{"compound": "gas-phase dissociation TaF4(NHMe)⁻ → TaF4 + NHMe⁻", "method": "ωB97M-V//ωB97X-D3(BJ)", "remark": "not checked against measurements", "energy of dissociation at 0 K [eV]": 4.41}
{"compound": "F loss from GeF(NH₂)⁺ to give Ge(NH₂)⁺ in the gas phase", "method": "ωB97M-V//ωB97X-D3(BJ)", "remark": "not checked against measurements", "energy of dissociation at 0 K [eV]": 2.65}
{"compound": "gas-phase fragmentation of the TiOF⁻ anion to F⁻ and neutral TiO", "method": "ωB97M-V//ωB97X-D3(BJ)", "remark": "not checked against measurements; a ground state's spin is unsure", "energy of dissociation at 0 K [eV]": 3.91}
{"compound": "reaction SnF₂Cl⁺(g) → SnFCl(g) + F⁺(g)", "method": "ωB97M-V//ωB97X-D3(BJ)", "remark": "not checked against measurements", "energy of dissociation at 0 K [eV]": 10.65}
{"compound": "the gas-phase dissociation ScCl3(C2H4)⁻ → ScCl3⁻ + C2H4", "method": "ωB97M-V//ωB97X-D3(BJ)", "remark": "not checked against measurements", "energy of dissociation at 0 K [eV]": 0.84}
{"compound": "gas-phase dissociation C2H3F⁺ → CHF=CH⁺ (rearranged) + H", "system": "parent molecule: fluoroethylene", "method": "ωB97M-V//ωB97X-D3(BJ)", "remark": "not checked against measurements", "energy of dissociation at 0 K [eV]": 3.35}
{"compound": "gas-phase dissociation InH3(AsH3)⁺ (in loosely held pieces) → InH3⁺ (as loosely held pieces) + AsH3", "method": "ωB97M-V//ωB97X-D3(BJ)", "remark": "not checked against measurements", "energy of dissociation at 0 K [eV]": 2.46}
{"compound": "reaction GeF₂Cl⁺(g) → GeFCl(g) + F⁺(g)", "method": "ωB97M-V//ωB97X-D3(BJ)", "remark": "not checked against measurements", "energy of dissociation at 0 K [eV]": 10.98}
{"compound": "the gas-phase dissociation WF6(SMe2)⁺ (in loosely held pieces) → WF5(SMe2) + F⁺", "method": "ωB97M-V//ωB97X-D3(BJ)", "remark": "not checked against measurements", "energy of dissociation at 0 K [eV]": 12.73}
{"compound": "gas-phase fragmentation of the InI₃⁻ anion to I⁻ and neutral InI₂", "method": "ωB97M-V//ωB97X-D3(BJ)", "remark": "not checked against measurements", "energy of dissociation at 0 K [eV]": 2.03}
{"compound": "the gas-phase dissociation SiF(NH3)⁻ (in loosely held pieces) → Si(NH3)⁻ (as loosely held pieces) + F", "method": "ωB97M-V//ωB97X-D3(BJ)", "remark": "not checked against measurements", "energy of dissociation at 0 K [eV]": 5.63}
{"compound": "reaction Si₂H₃⁺(g) → SiH₂Si(g) + H⁺(g)", "system": "parent molecule: disilenyl radical", "method": "ωB97M-V//ωB97X-D3(BJ)", "remark": "not checked against measurements", "energy of dissociation at 0 K [eV]": 8.90}
{"compound": "gas-phase dissociation ZnEt(vinyl)⁺ → ZnEt⁺ + C2H3", "method": "ωB97M-V//ωB97X-D3(BJ)", "remark": "not checked against measurements", "energy of dissociation at 0 K [eV]": 1.86}
{"compound": "the gas-phase dissociation Al(NEt2)2⁻ → Al(NEt2) + NEt2⁻", "method": "ωB97M-V//ωB97X-D3(BJ)", "remark": "not checked against measurements", "energy of dissociation at 0 K [eV]": 2.42}
{"compound": "O loss from IrO₂F⁺ to give IrOF⁺ in the gas phase", "method": "ωB97M-V//ωB97X-D3(BJ)", "remark": "not checked against measurements; unsure, as CCSD(T) disagrees", "energy of dissociation at 0 K [eV]": 3.71}
{"compound": "gas-phase dissociation SiCl2(py)⁺ → SiCl(py) + Cl⁺", "system": "py: pyridine", "method": "ωB97M-V//ωB97X-D3(BJ)", "remark": "not checked against measurements", "energy of dissociation at 0 K [eV]": 9.91}